Calculated properties

hydroxylated (-111) face of monoclinic-phase HfO2 bearing 2.3 terminal and 2.3 bridging OH groups per square nanometer, C atom (bonded to 3 H and Si; one of 6 alike) of intact adsorbed SiMe3(NHSiMe3), adsorption density 0.76 nm⁻²
functional: r2SCAN+rVV10
bond length C-H: 1.09 Å
bond length C-Si: 1.88 Å
height above the adsorbate-free surface's top heavy atom: 3.2 Å

atomic molybdenum adsorbed as a layer on Si-terminated tetragonal MoSi2(112), simulation cell of 1.24 nm² in the surface plane
functional: r2SCAN+rVV10//rev-vdW-DF2
remark: not checked against measurements
mean formation energy per adsorbate (0.8 per nm², against Mo(s)): 0.64 eV
mean formation energy per adsorbate (3.2 per nm², against Mo(s)): 0.53 eV
mean formation energy per adsorbate (4.8 per nm², against Mo(s)): 0.51 eV
mean formation energy per adsorbate (6.5 per nm², against Mo(s)): 0.57 eV
mean formation energy per adsorbate (17.7 per nm², against Mo(s)): 0.62 eV
mean formation energy per adsorbate (19.4 per nm², against Mo(s)): 0.63 eV

clean (110) facet of Mo, bis(tert-butylimido)bis(dimethylamido)molybdenum adsorbed on a full inhibitor layer of 3-hexyne (bound by hexyne → C6H9* + ½ H2; 3.3 per nm²), lateral cell area: 1.54 nm²
functional: optB88-vdW//r2SCAN+rVV10
remark: not checked against measurements; its electronic state is in doubt
molecular adsorption energy (negative if bound): -0.99 eV

pristine GaN(10-10), recoil ejection of N from the surface, kick 25° from the outward normal at a random open azimuth to the N atom, which has 3 N-Ga bonds to the surface and is outermost, 0.99 nm² cell at 0 K
functional: r2SCAN molecular dynamics
remark: not checked against measurements; from the kinematics of one elastic head-on hit from behind, so not a sputtering threshold
minimum He ion energy to give the threshold recoil: 12.2 eV
minimum Ne ion energy to give the threshold recoil: 8.69 eV
minimum Ar ion energy to give the threshold recoil: 10.9 eV
minimum Kr ion energy to give the threshold recoil: 17.1 eV
minimum Xe ion energy to give the threshold recoil: 24.1 eV
minimum electron energy to give the threshold recoil: 51.1 keV